formula; symmetry; case; theory; remark; result
CaCuP; P63/mmc, no. 194; -; HISS; without LO-TO splitting; highest-frequency Γ mode without LO–TO splitting 298 cm-1
Ga2O6Zn3; R3m, no. 160; -; GGA-PBEsol; -; elastic Debye temperature θ_D 434.4 K
Hf2NbS12V5; P1, no. 1; -; MACE-MPA-0 (machine-learned potential); -; cell volume per atom 19.7 A^3/atom
C3MoNb2Ta3; P3m1, no. 156; -; r2SCAN meta-GGA; doubtful; electronic density of states near the Fermi level (within about 0.2 eV) 0.324 states/eV per atom
Ge2Pt; Fm-3m, no. 225; -; SCAN; -; "electronic density of states near the Fermi level (within about 0.2 eV) 0.365 states/eV per atom; average electron speed at the Fermi level 7.910 10⁵ m/s"
BaN2Sr4Te2; C2/m, no. 12; -; r2SCAN meta-GGA; doubtful; static k value 16.8
BrIPb; R-3m, no. 166; -; LDA (VWN); -; calculated smallest valence-to-conduction band gap at the same k-point 2.005 eV
As3B7N4; I-4m2, no. 119; on the lattice of B7N4P3; HSEsol; -; calculated band-gap energy 0.44 eV
FeMnSnTa; F-43m, no. 216; -; optPBE-vdW; -; lowest zone-center optical phonon frequency (negative if imaginary) 151.8 cm-1
Nb3Se2Te4; P3m1, no. 156; at 1 GPa; r2SCAN+rVV10+SOC; -; electronic density of states near the Fermi level (within about 0.2 eV) 0.978 states/eV per atom
HgZn2Te3; P3m1; +3.6% shear strain between [1-100] and [11-20]; HSE06 hybrid DFT; -; "avg. NN distance r_NN 2.686 Å; shortest Te–neighbor distance in the first coordination shell 2.654 Å; longest Te–X distance (X = first-shell neighbor) 2.812 Å"
GeP2Zn; P-4m2, no. 115; +1% biaxial strain in the (001) plane; r2SCAN meta-GGA; -; "strain energy E_s 1.722 meV atom⁻¹; mean biaxial stress (tension positive) 1.421 GPa"